Calculated properties

Cs3Fe8As8 [P4/mmm] by r²SCAN -> largest atom-resolved magnetic moment 2.84 Bohr magnetons, spontaneous magnetization 0.00 T, modulus of the electron spin polarization P(EF) 0.0 %, lowest energy among non-FM spin configurations, referenced to FM -351 meV per magnetic atom
Ag2CoBr4 [I-42m] by r2SCAN+U+rVV10 -> largest atom-resolved magnetic moment 2.60 Bohr magnetons, spontaneous magnetization 0.00 T, lowest energy among non-FM spin configurations, referenced to FM -1 meV per magnetic atom
Li2Co(SO4)F2 [P-1] by r²SCAN -> largest atom-resolved magnetic moment 2.58 Bohr magnetons, spontaneous magnetization 0.00 T, lowest energy among non-FM spin configurations, referenced to FM -4 meV per magnetic atom
alpha-manganese monosulfide [Fm-3m] by r²SCAN -> largest atom-resolved magnetic moment 4.30 Bohr magnetons, spontaneous magnetization 0.00 T, lowest energy among non-FM spin configurations, referenced to FM -115.7 meV per magnetic atom [lab value: ordered moment 5 μB (α, for Mn, 4.2 K)]
RuNbO4 [I41md] by r²SCAN -> largest atom-resolved magnetic moment 0.59 Bohr magnetons, spontaneous magnetization 0.17 T, modulus of the electron spin polarization P(EF) 100 %
SrNi2O2 [I41/amd] by r²SCAN -> largest atom-resolved magnetic moment 0.89 Bohr magnetons, spontaneous magnetization 0.32 T, modulus of the electron spin polarization P(EF) 100 %, lowest energy among non-FM spin configurations, referenced to FM 74 meV per magnetic atom
CuCrF5 [P-1] by r2SCAN+U -> largest atom-resolved magnetic moment 2.37 Bohr magnetons, spontaneous magnetization 0.00 T, lowest energy among non-FM spin configurations, referenced to FM -28 meV per magnetic atom
LiFeF3 [P-1] by PBE -> largest atom-resolved magnetic moment 3.42 Bohr magnetons, spontaneous magnetization 0.00 T, lowest energy among non-FM spin configurations, referenced to FM -1.5 meV per magnetic atom